DFT results

Calculations on the reaction AlCl2* + F* + SiCl4(g) → AlCl3* + SiFCl3(g) at a top Al atom (originally bonded to 3 O and 3 F) on fluorinated α-Al2O3(0001), with 15.3 F per nm² (1.37 nm² cell) with r2SCAN+rVV10 (remark: not checked against measurements; a state may be metastable) yield a ligand uptake energy (negative = exothermic) of 0.89 eV.
With r2SCAN+rVV10, we obtain for the reaction HfBr2* + F* + SiBr4(g) → HfBr3* + SiFBr3(g) at a top Hf atom (originally bonded to 5 F and 1 O) on amorphous HfO2 with 6.7 F per nm² (1.19 nm² cell) (remark: not checked against measurements; a state may be metastable; one patch of a glass that a learned potential made; the surface is metastable, as it has a lower form) a ligand uptake energy (negative = exothermic) of -0.25 eV.
Calculations on the reaction AlH* + F* + SiH4(g) → AlH2* + SiH3F(g) at a top Al atom (originally bonded to 4 F and 2 O) on amorphous AlOF (in a rebuilt form of the surface, 1.39 nm² cell) with rev-vdW-DF2//r2SCAN+rVV10 (remark: not checked against measurements; a state may be metastable; one site of one small amorphous model) yield a ligand uptake energy (negative = exothermic) of 0.97 eV.
Calculations on the reaction Ni(acac)* + Cl* + Hacac(g) → Ni(acac)2* + HCl(g) at the added Ni atom (originally bonded to 4 Cl) on NiCl2(10-14) with one added NiCl2 unit (1.44 nm² surface cell) with RPBE//r2SCAN+rVV10 (remark: not checked against measurements) yield a ligand uptake energy (negative = exothermic) of 0.74 eV.
Calculations on the reaction La* + F* + HNMe2(g) → La(NMe2)* + HF(g) at a top La atom (originally bonded to 9 F) on (0001) LaF3 surface (1.33 nm² surface cell) with ωB97M-V//r2SCAN+rVV10 (remark: not checked against measurements) yield a ligand uptake energy (negative = exothermic) of 1.75 eV.
With ωB97M-V//r2SCAN+rVV10, we obtain for the reaction Zr(acac)3* + F* + Sn(acac)2(g) → Zr(acac)4* + SnF(acac)(g) at a top Zr atom (originally bonded to 6 F) on β-phase ZrF4(-111) (1.80 nm² surface cell) (remark: not checked against measurements; a state may be metastable) a ligand uptake energy (negative = exothermic) of 0.14 eV.
Calculations on the reaction Al(NMe2)2* + F* + Ga(NMe2)3(g) → Al(NMe2)3* + GaF(NMe2)2(g) at a top Al atom (originally bonded to 5 F) on 5-fold site of α-AlF3(01-12) (1.92 nm² surface cell) with ωB97M-V//r2SCAN+rVV10 (remark: not checked against measurements; a state may be metastable) yield a ligand uptake energy (negative = exothermic) of 0.58 eV.
With RPBE//r2SCAN+rVV10, we obtain for the reaction Hf(NMe2)* + F* + Ga(NMe2)3(g) → Hf(NMe2)2* + GaF(NMe2)2(g) at a top Hf atom (originally bonded to 6 F) on glassy HfF4 (1.39 nm² surface cell) (remark: not checked against measurements; one site of one small amorphous model) a ligand uptake energy (negative = exothermic) of 0.83 eV.
Calculations on the reaction Fe(acac)2* + Hacac(g) → Fe(acac)3* + H* (on O) at a top Fe atom (originally bonded to 5 O) on clean (01-12)-oriented α-Fe2O3 slab (1.35 nm² surface cell) with r2SCAN+rVV10 (remark: not checked against measurements; a state may be metastable; crowded by its periodic images) yield a ligand uptake energy (negative = exothermic) of -1.73 eV.
With RPBE//r2SCAN+rVV10, we obtain for the reaction Mg* + F* + SiCl4(g) → MgCl* + SiFCl3(g) at a top Mg atom (originally bonded to 5 F) on MgF2(110) (1.58 nm² cell) (remark: not checked against measurements; a state may be metastable) a ligand uptake energy (negative = exothermic) of 0.65 eV.
With rev-vdW-DF2//r2SCAN+rVV10, we obtain for the reaction Hf(C2H5)3* + F* + C2H6(g) → Hf(C2H5)4* + HF(g) at a top Hf atom (originally bonded to 6 F) on (100) HfF4 surface (1.52 nm² surface cell) (remark: not checked against measurements) a ligand uptake energy (negative = exothermic) of 3.84 eV.
Calculations on the reaction Mn* + NH3(g) → Mn(NH3)* at a top Mn atom (originally bonded to 5 Cl) on MnCl2(10-14) (1.58 nm² cell) with ωB97M-V//r2SCAN+rVV10 (remark: not checked against measurements) yield a ligand uptake energy (negative = exothermic) of -1.08 eV.
With RPBE//r2SCAN+rVV10, we obtain for the reaction Zn* + CF3COOH(g) → Zn(CF3COO)* + H* (on O) at a top Zn atom (originally bonded to 3 O) on bare (10-10) face of hexagonal wurtzite ZnO (1.34 nm² surface cell) (remark: not checked against measurements) a ligand uptake energy (negative = exothermic) of -1.63 eV.
Calculations on the reaction GaI2* + F* + HI(g) → GaI3* + HF(g) at a top Ga atom (originally bonded to 5 F) on GaF3(01-12) at its fivefold site (2.01 nm² cell) with RPBE//r2SCAN+rVV10 (remark: not checked against measurements; a state may be metastable) yield a ligand uptake energy (negative = exothermic) of -0.43 eV.
With rev-vdW-DF2//r2SCAN+rVV10, we obtain for the reaction Mg(CH3)* + Cl* + CH4(g) → Mg(CH3)2* + HCl(g) at a top Mg atom (originally bonded to 5 Cl) on (10-14) MgCl2 surface (1.56 nm² surface cell) (remark: not checked against measurements) a ligand uptake energy (negative = exothermic) of 2.80 eV.
With r2SCAN+rVV10, we obtain for the reaction La* + Hacac(g) → La(acac)* + H* (on O) at a top La atom (originally bonded to 6 O) on bare hexagonal La2O3(0001) (1.20 nm² cell) (remark: not checked against measurements) a ligand uptake energy (negative = exothermic) of -1.94 eV.
With ωB97M-V//r2SCAN+rVV10, we obtain for the reaction ZrH* + F* + H2(g) → ZrH2* + HF(g) at a top Zr atom (originally bonded to already come out onto the surface, 6.4 Å from its site, and has 6 F) on fluorinated monoclinic ZrO2(-111), with 18.0 F per nm² (in a rebuilt form of the surface, 1.33 nm² cell) (remark: not checked against measurements; includes a rearrangement of the surface; the surface has many rebuilt forms, and lower ones may exist; the surface is metastable, as it has a lower form) a ligand uptake energy (negative = exothermic) of 1.88 eV.
Calculations on the reaction Cu(CO)* + CO(g) → Cu(CO)2* at a top Cu atom (originally bonded to 4 Cl) on (001) CuCl2 surface (1.67 nm² surface cell) with r2SCAN+rVV10 (remark: not checked against measurements; a lower magnetic state may exist; an electron also moves, which the equation doesn't show; its electronic state is in doubt) yield a ligand uptake energy (negative = exothermic) of -0.29 eV.
Calculations on the reaction Ti(OCH3)2* + CH3OH(g) → Ti(OCH3)3* + H* (on O) at a top Ti atom (originally bonded to 5 O) on clean (101) surface of anatase TiO2 (1.55 nm² surface cell) with RPBE//r2SCAN+rVV10 (remark: not checked against measurements; a state may be metastable; the last uptake includes an O atom's return to its site) yield a ligand uptake energy (negative = exothermic) of -0.19 eV.
With RPBE//r2SCAN+rVV10, we obtain for the reaction Ru(CO)3* + CO(g) → Ru(CO)4* at the added Ru atom (originally bonded to 3 Ru) on (0001) surface of ruthenium with one adatom (1.57 nm² surface cell) (remark: not checked against measurements; a state may be metastable; its electronic state is in doubt) a ligand uptake energy (negative = exothermic) of -1.01 eV.
With r2SCAN+rVV10, we obtain for the reaction Ni(CH3)* + F* + Al(CH3)3(g) → Ni(CH3)2* + AlF(CH3)2(g) at a top Ni atom (originally bonded to 5 F) on (110) NiF2 surface (1.20 nm² surface cell) (remark: not checked against measurements; includes a rearrangement of the surface) a ligand uptake energy (negative = exothermic) of 0.09 eV.
Calculations on the reaction Y* + F* + Hhfac(g) → Y(hfac)* + HF(g) at a top Y atom (originally bonded to 3 O and 3 F) on fluorinated bixbyite Y2O3(111), with 3.1 F per nm² (1.94 nm² cell) with rev-vdW-DF2//r2SCAN+rVV10 (remark: not checked against measurements; a state may be metastable) yield a ligand uptake energy (negative = exothermic) of 0.30 eV.
Calculations on the reaction GaCl2* + F* + HCl(g) → GaCl3* + HF(g) at a top Ga atom (originally bonded to 3 F and 2 O) on fluorinated β-Ga2O3(010), with 11.6 F per nm² (1.37 nm² cell) with rev-vdW-DF2//r2SCAN+rVV10 (remark: not checked against measurements; a state may be metastable; the surface is metastable, as it has a lower form) yield a ligand uptake energy (negative = exothermic) of 0.31 eV.
Calculations on the reaction Si* + F* + C2H6(g) → Si(C2H5)* + HF(g) at a top Si atom (originally bonded to 3 O and 1 F) on a-SiO2 with 4.1 F/nm² (1.45 nm² surface cell) with RPBE//r2SCAN+rVV10 (remark: not checked against measurements; one patch of a glass that a learned potential made) yield a ligand uptake energy (negative = exothermic) of 1.44 eV.
With r2SCAN+rVV10, we obtain for the reaction Zn(CH3)* + F* + CH4(g) → Zn(CH3)2* + HF(g) at the added Zn atom (originally bonded to 5 F) on ZnF2(110) with one added ZnF2 unit (1.65 nm² surface cell) (remark: not checked against measurements; a state may be metastable) a ligand uptake energy (negative = exothermic) of 1.87 eV.
With rev-vdW-DF2//r2SCAN+rVV10, we obtain for the reaction ScCl* + F* + HCl(g) → ScCl2* + HF(g) at a top Sc atom (originally bonded to 5 F) on five-coordinate site of ScF3(100) (1.62 nm² surface cell) (remark: not checked against measurements; a state may be metastable) a ligand uptake energy (negative = exothermic) of 0.43 eV.
With HSE06-D3(BJ)//r2SCAN+rVV10, we obtain for the reaction Co* + Hhfac(g) → Co(hfac)* + H* (on O) at a top Co atom (originally bonded to 5 O) on adsorbate-free CoO(100) (1.42 nm² surface cell) (remark: not checked against measurements) a ligand uptake energy (negative = exothermic) of -1.76 eV.
Calculations on the reaction Mg* + Hdmae(g) → Mg(dmae)* + H* (on O) (dmae = 2-dimethylaminoethoxide) at a top Mg atom (originally bonded to 5 O) on bare MgO(100) (1.41 nm² cell) with ωB97M-V//r2SCAN+rVV10 (remark: not checked against measurements) yield a ligand uptake energy (negative = exothermic) of -1.05 eV.
With rev-vdW-DF2//r2SCAN+rVV10, we obtain for the reaction GaCl* + F* + SiCl4(g) → GaCl2* + SiFCl3(g) at a top Ga atom (originally bonded to 3 N and 3 F) on GaN(0001), with three F for every four top Ga atoms (1.40 nm² surface cell) (remark: not checked against measurements; the polar slab has an unscreened field) a ligand uptake energy (negative = exothermic) of -0.86 eV.
Calculations on the reaction Sn(acac)2* + F* + Hacac(g) → Sn(acac)3* + HF(g) at a top Sn atom (originally bonded to 6 F) on SnF4(001) (1.65 nm² cell) with RPBE//r2SCAN+rVV10 (remark: not checked against measurements; a state may be metastable; crowded by its periodic images) yield a ligand uptake energy (negative = exothermic) of 1.63 eV.
Calculations on the reaction In* + H(Me2amd)(g) → In(Me2amd)* + H* (on O) (Me2amd = N,N'-dimethylacetamidinate) at a top In atom (originally bonded to 5 O) on bare bixbyite In2O3(111) (1.78 nm² cell) with rev-vdW-DF2//r2SCAN+rVV10 (remark: not checked against measurements) yield a ligand uptake energy (negative = exothermic) of -1.44 eV.
Calculations on the reaction SnCl* + F* + SiCl4(g) → SnCl2* + SiFCl3(g) at a top Sn atom (originally bonded to 5 O and 1 F) on fluorinated (110) surface of rutile SnO2 bearing 9.3 F atoms per nm² (1.29 nm² surface cell) with RPBE//r2SCAN+rVV10 (remark: not checked against measurements; a state may be metastable; sensitive to the slab's thickness) yield a ligand uptake energy (negative = exothermic) of 1.52 eV.